Computed values

V3PdN (R-3m), S substituting for N, 1 in 7; WC (remark: doubtful: it includes the strain energy of another functional's geometry); ΔE_sub: 3.82 eV
Y4SiPTe2 (#10), arsenic atom occupying a silicon lattice site, substitution level 1/4; HSE; ΔE_sub: -1.74 eV